Simulation summary

LDA predicts that Sn-substituted Pca2₁ HfO2, 18.8% of cation sites (stress-free, one Hf26Sn6O64 SQS, monodomain, 1 = long axis, 3 = polarization direction with fluorite as the nonpolar reference) (remark: not checked against measurements; uncertain, as one strain is very soft) has a piezoelectric constant d33 of -3.6 pm/V, a piezoelectric constant d31 of -5.7 pm/V, a piezoelectric constant d32 of -0.9 pm/V, a piezoelectric constant d15 of -4.2 pm/V and a piezoelectric constant d24 of 4.8 pm/V.
HSE06 predicts that wurtzite Al0.75Sc0.25N doped with 12.5% La on the cation sites (zero external stress, random alloy modelled by one Al30Sc12La6N48 SQS, no domain walls) (remark: the same calculation in r2SCAN+rVV10 missed its lab check) has a piezoelectric constant d33 of 18.2 pm/V, a piezoelectric constant d31 of -7.5 pm/V, a piezoelectric constant d15 of -5.4 pm/V and a piezoelectric constant d33,f of a clamped film (along c) of 10.16 pm/V.
PBEsol gives wurtzite GaN with Sr on 8.33% of the cation sites and Ti on 8.33% of the cation sites (stress-free, one quasi-random Ga40Sr4Ti4N48 cell, single domain) (remark: the same calculation in r2SCAN+rVV10 missed its lab check) a piezoelectric constant d33 of 4.2 pm/V, a piezoelectric constant d31 of -1.9 pm/V, a piezoelectric constant d15 of -4.2 pm/V and a piezoelectric constant d33,f of a clamped film (along c) of 2.91 pm/V.
r2SCAN gives wurtzite AlN with Mg on 8.33% of the cation sites and Ti on 8.33% of the cation sites (stress-free, one quasi-random Al40Mg4Ti4N48 cell, single domain) (remark: the same calculation in r2SCAN+rVV10 missed its lab check) a piezoelectric constant d33 of 7.7 pm/V, a piezoelectric constant d31 of -2.9 pm/V, a piezoelectric constant d15 of -2.2 pm/V and a piezoelectric constant d33,f of a clamped film (along c) of 5.67 pm/V.
PBEsol gives Be/Si co-substituted wurtzite AlN with cation-site fractions of 12.5% Be and 12.5% Si (zero external stress, random alloy modelled by one Al36Be6Si6N48 SQS, no domain walls) (remark: the same calculation in r2SCAN+rVV10 missed its lab check) a piezoelectric constant d33 of 5.3 pm/V, a piezoelectric constant d31 of -2.2 pm/V, a piezoelectric constant d15 of -2.6 pm/V and a piezoelectric constant d33,f of a clamped film (along c) of 4.00 pm/V.
PBEsol gives Pca2₁ HfO2 with Sc on 9.38% and P on 9.38% of the cation sites (stress-free, one Hf26Sc3P3O64 SQS, monodomain, 1 = long axis, 3 = polarization direction with fluorite as the nonpolar reference) (remark: not checked against measurements; functionals disagree widely) a piezoelectric constant d33 of 1.7 pm/V and a piezoelectric constant d33,f of a clamped film (along c) of -1.28 pm/V.
HSE06 predicts that wurtzite-type GaN doped with beryllium on 2.08% of the cation sites and oxygen on 2.08% of the anion sites (zero external stress, random alloy modelled by one Ga47BeN47O SQS, no domain walls) (remark: the same calculation in r2SCAN+rVV10 missed its lab check) has a piezoelectric constant d33 of 2.6 pm/V, a piezoelectric constant d31 of -1.3 pm/V, a piezoelectric constant d15 of -2.7 pm/V and a piezoelectric constant d33,f of a clamped film (along c) of 2.00 pm/V.
r2SCAN gives wurtzite Al0.75Sc0.25N with Mg on 2.08% of the cation sites and Hf on 2.08% of the cation sites (stress-free, one quasi-random Al34Sc12HfMgN48 cell, single domain) (remark: the same calculation in r2SCAN+rVV10 missed its lab check) a piezoelectric constant d33 of 14.6 pm/V, a piezoelectric constant d31 of -5.4 pm/V, a piezoelectric constant d15 of -2.6 pm/V and a piezoelectric constant d33,f of a clamped film (along c) of 8.98 pm/V.
r2SCAN predicts that wz-ZnO alloyed with Se at an anion fraction of 8.33% (fully relaxed Zn48O44Se4 supercell, single-domain) (remark: the same calculation in r2SCAN+rVV10 missed its lab check) has a piezoelectric constant d33 of 10.9 pm/V, a piezoelectric constant d31 of -5.5 pm/V, a piezoelectric constant d15 of -12.5 pm/V and a piezoelectric constant d33,f of a clamped film (along c) of 5.62 pm/V.
PBEsol predicts that wurtzite Al0.75Sc0.25N doped with 12.5% Gd on the cation sites (zero external stress, random alloy modelled by one Al30Sc12Gd6N48 SQS, no domain walls) (remark: the same calculation in r2SCAN+rVV10 missed its lab check) has a piezoelectric constant d33 of 27.7 pm/V, a piezoelectric constant d31 of -10.5 pm/V, a piezoelectric constant d15 of -3.5 pm/V and a piezoelectric constant d33,f of a clamped film (along c) of 13.89 pm/V.
r2SCAN gives polar orthorhombic (Pca21) ZrO2 with Sn on 3.12% of the cation sites and uncompensated vacancies on 1.56% of the O sites (stress-free, one quasi-random Zr31SnO63 cell, single domain, axis 1 the long one and 3 along the polarization as counted from fluorite) (remark: not checked against measurements) a piezoelectric constant d33 of -1.2 pm/V, a piezoelectric constant d31 of -4.2 pm/V, a piezoelectric constant d32 of -3.7 pm/V, a piezoelectric constant d15 of -4.4 pm/V, a piezoelectric constant d24 of 9.1 pm/V and a piezoelectric constant d33,f of a clamped film (along c) of -3.53 pm/V.
r2SCAN gives Pca2₁ Hf0.5Zr0.5O2 with 12.5% B on cation sites, compensated by vacancies on 3.12% of O sites (stress-free, one Hf14Zr14B4O62 SQS, monodomain, 1 = long axis, 3 = polarization direction with fluorite as the nonpolar reference) (remark: not checked against measurements) a piezoelectric constant d33 of -1.6 pm/V, a piezoelectric constant d31 of -4.7 pm/V, a piezoelectric constant d32 of -0.5 pm/V, a piezoelectric constant d15 of -4.1 pm/V, a piezoelectric constant d24 of 4.4 pm/V and a piezoelectric constant d33,f of a clamped film (along c) of -2.95 pm/V.